{"formula": "BaRh2GeP", "case": "slab model of the (100) surface, ~8 Å thick", "xc": "HSE", "calculated energy gap [eV]": 0.00}
{"formula": "B2 ruthenium aluminide", "case": "Sb substituting for Ru (Sb_Ru), substitution level 1/16", "xc": "HISS", "average DOS within approximately ±0.4 eV of the Fermi level [states/eV per atom]": 0.317}
{"formula": "Ta4Mo2C5", "sg": "C2", "xc": "SOGGA", "remark": "doubtful: it includes the strain energy of another functional's geometry", "energy relative to the composition-weighted average of Mo6C5 and Ta6C5 in their C2/m forms [meV per atom]": -10.26}
{"formula": "Ni2AuSn2", "sg": "P3m1", "xc": "HSE", "remark": "doubtful: it includes the strain energy of another functional's geometry", "formation energy per atom [eV/atom]": -0.24}
{"formula": "MgHfPt14", "sg": "P4/mmm", "case": "neutral Pt vacancy (site 4 of 5), 32-atom cell", "xc": "GGA-PBEsol", "average DOS within approximately ±0.4 eV of the Fermi level [states/eV per atom]": 1.049}
{"formula": "Ca3Sc2HfAs6", "sg": "C2/m", "case": "neutral Sc vacancy defect (Vac_Sc), 36-atom supercell", "xc": "r²SCAN", "average DOS within approximately ±0.4 eV of the Fermi level [states/eV per atom]": 0.154}
{"formula": "A15 tungsten", "case": "substitutional Li atom (Li_W) (12-fold site), substitution level 1/32", "xc": "MS2", "average DOS within approximately ±0.4 eV of the Fermi level [states/eV per atom]": 0.462}
{"formula": "ordered Hf0.25Zr0.75PdGe", "sg": "Cm", "xc": "GGA-PBEsol", "V/N [A^3/atom]": 17.2}
{"formula": "AgIn3Sb2Te2", "sg": "P-4m2", "case": "Al substituting for In (next to 2 Sb and 2 Te), 1 in 12", "xc": "HSE", "calculated widest band gap in the vicinity of the Fermi level [eV]": 0.501, "calculated electronic gap between occupied and empty levels [eV]": 0.501}
{"formula": "N2S3Cl2", "sg": "P21", "case": "sheet, 2 layers", "xc": "LDA", "calculated energy gap [eV]": 1.51}
{"formula": "H2P2ZrO6", "sg": "P-3", "case": "nanosheet, 1L", "xc": "HISS", "electron affinity (EA) [eV]": 1.10}
{"formula": "ordered GaAs0.8Sb0.2", "sg": "I-4m2", "case": "neutral Ga vacancy defect (Vac_Ga) (site 3 of 3), 30-atom supercell", "xc": "HSE", "calculated electronic gap between occupied and empty levels [eV]": 0.000}
{"formula": "ZrMnPt2", "sg": "I4/mmm", "case": "neutral Mn vacancy defect (Vac_Mn), 32-atom supercell", "xc": "r²SCAN", "average DOS within approximately ±0.4 eV of the Fermi level [states/eV per atom]": 0.526, "spin polarization near the Fermi level [%]": -28.15, "total magnetization of the cell [μB]": 29.55, "highest spin magnetic moment among all atomic sites [μB]": 4.273}
{"formula": "Ir6NiGa5", "sg": "Immm", "case": "(001) face, d_slab = 6.4 Å", "xc": "GGA-PBEsol", "⟨dNN⟩ [Å]": 2.542, "z_max − z_min of the slab's atomic positions [Å]": 4.728, "shortest nearest-neighbor distance [Å]": 2.475}
{"formula": "Y2CuAl7", "sg": "P4mm", "xc": "LDA", "average DOS within approximately ±0.4 eV of the Fermi level [states/eV per atom]": 0.381}
{"formula": "HfNb2B4", "sg": "Immm", "case": "(010) face, d_slab = 8.3 Å", "xc": "r2SCAN+SOC", "vacuum work function [eV]": 4.42}